r2SCAN+rVV10 run on CrVO4-type InO4V, Sc-for-vanadium substitution (Sc(V)), 1 in 6 (remark: doubtful: it includes the strain energy of another functional's geometry) finished: substitution energy = 3.3 eV
GGA-PBEsol run on Ge4Se2SnTe3 (space group R3m, rhombohedral), Bi-for-Se substitution (Bi(Se)) (site 1 of 2), 1 in 8 finished: substitution energy = 1.1 eV
r²SCAN run on Cu2OTi4 (space group Fd-3m, cubic), Hf-for-Ti substitution (Hf(Ti)) (6-fold site), 1 in 16 finished: substitution energy = 0.4 eV
r2SCAN+rVV10 run on full-Heusler AlCo2Fe, Ti-for-Al substitution (Ti(Al)), 1 in 8 (remark: doubtful) finished: substitution energy = 0.1 eV
HSE06 run on Hf2O9Pb3Sn (space group P3m1, trigonal), Sb-for-Pb substitution (Sb(Pb)) (site 3 of 3), 1 in 9 (remark: doubtful: it includes the strain energy of another functional's geometry) finished: substitution energy = 2.6 eV
MACE-MPA-0 (machine-learned potential) run on BaO9Si4 (space group P-6c2, hexagonal), Se-for-Si substitution (Se(Si)) (6-fold site), 1 in 8 finished: substitution energy = 7.3 eV
SevenNet-l3i5+D3(BJ) (machine-learned potential) run on Cd2SeTe (space group P3m1, trigonal), I-for-Te substitution (I(Te)), 1 in 9 finished: substitution energy = -0.6 eV
HSE06 run on AgTlSn2Cl6 (space group P1), Pb substituting for Sn (3-fold site), 1 in 6 finished: substitution energy = -0.4 eV
SevenNet-0 (machine-learned potential) run on Si2Ta (space group P3112, trigonal), Au-for-Ta substitution (Au(Ta)), 1 in 9 finished: substitution energy = 2.9 eV
vdW-DF3-opt2 run on C7Ta4Zr3 (space group C2/m, monoclinic), Hf-for-Zr substitution (Hf(Zr)) (site 1 of 2), 1 in 9 (remark: doubtful: it includes the strain energy of another functional's geometry) finished: substitution energy = -0.1 eV
N12 run on MoNb2TaW4 (space group Pmmm, orthorhombic), Zr-for-Nb substitution (Zr(Nb)), 1 in 8 (remark: doubtful: it includes the strain energy of another functional's geometry) finished: substitution energy = 0.7 eV
PET-OMat-S (machine-learned potential) run on ErPt2 (space group Fd-3m, cubic), Ta-for-Er substitution (Ta(Er)), 1 in 8 (remark: not the ground state) finished: substitution energy = 3.0 eV
MACE-MPA-0+D3(BJ) (machine-learned potential) run on RbNbOBr4 (space group C2), Sr substituting for Rb, 1 in 4 finished: substitution energy = -2.0 eV
r2SCAN+SOC run on BLaNPt (space group P4/nmm, tetragonal), Y-for-La substitution (Y(La)), 1 in 8 finished: substitution energy = -0.1 eV
GGA-PBEsol run on Ba4GeP (space group Fddd), Sb substituting for Ge, 1 in 4 finished: substitution energy = -1.2 eV
r²SCAN run on AlB2 (space group P6/mmm, hexagonal), Cu-for-Al substitution (Cu(Al)), 1 in 8 finished: substitution energy = 0.5 eV
LDA run on tetragonal CdCu2GeSe4, Sb-for-Ge substitution (Sb(Ge)), 1 in 4 (remark: doubtful: it includes the strain energy of another functional's geometry) finished: substitution energy = 1.1 eV
r²SCAN run on Nb2NiS4Se2, Sb-for-S substitution (Sb(S)) (next to 3 Nb) in a sheet, 1 in 12 finished: substitution energy = 2.0 eV
MACE-MPA-0 (machine-learned potential) run on beta-BW (space group Cmcm, orthorhombic), Mo-for-W substitution (Mo(W)), 1 in 14 finished: substitution energy = -0.3 eV
r2SCAN+rVV10 run on NiBF5 (space group C2/c), S substituting for F (site 1 of 3), 1 in 20 (remark: not the ground state) finished: substitution energy = 4.4 eV
MACE-MPA-0 (machine-learned potential) run on NbS2, Se-for-S substitution (Se(S)) in a sheet, 1 in 24 (remark: doubtful: the cells may differ in a second way, such as a distortion that only some of them made, so their differences needn't come from the stated change) finished: substitution energy = 0.3 eV
r2SCAN+rVV10 run on 1T-S2Sn, Pt-for-Sn substitution (Pt(Sn)), 1 in 9 finished: substitution energy = 0.0 eV
PET-OMat-S (machine-learned potential) run on La2N2Pt (space group I4/mmm, tetragonal), C-for-N substitution (C(N)), 1 in 10 finished: substitution energy = 2.8 eV
GGA-PBEsol run on Zr5NbC5 (space group C2/m), Na substituting for Zr (site 1 of 3), 1 in 15 (remark: doubtful: it relaxed to a cell whose proportions differ from the given one's by over 8%) finished: substitution energy = 3.9 eV
PET-MAD-S 1.6 (machine-learned potential) run on K2SiAs2 (space group Ibam), Sn substituting for Si, 1 in 10 finished: substitution energy = 0.4 eV
PET-MAD-S 1.6+D3(BJ) (machine-learned potential) run on Al3Ga3P5Sb (space group Cm, monoclinic), Ge-for-Al substitution (Ge(Al)) (site 1 of 3), 1 in 9 finished: substitution energy = 1.5 eV
r²SCAN run on BaRh4Si4 (space group I4/m, tetragonal), As-for-Si substitution (As(Si)), 1 in 12 finished: substitution energy = 0.6 eV
r²SCAN run on Ag2CdGeS4 (space group Pmn21), Fe substituting for Ag, 1 in 8 finished: substitution energy = 0.4 eV
HSE06 run on GeSb2Te4 (space group R3m, rhombohedral), Si-for-Te substitution (Si(Te)) (next to 6 Sb), 1 in 28 (remark: doubtful: it includes the strain energy of another functional's geometry) finished: substitution energy = 1.6 eV
HSE06 run on Cu3Nb2O8 (space group P-1), Ge substituting for Nb, 1 in 4 (remark: not the ground state; doubtful: it includes the strain energy of another functional's geometry) finished: substitution energy = 6.3 eV
r2SCAN+rVV10 run on PSbSnZn (space group I212121, orthorhombic), In-for-Sn substitution (In(Sn)), 1 in 8 finished: substitution energy = -0.2 eV
BEEF-vdW run on O3Sr2Zn (space group C2/c, monoclinic), Al-for-Zn substitution (Al(Zn)), 1 in 4 (remark: doubtful: it includes the strain energy of another functional's geometry) finished: substitution energy = -2.0 eV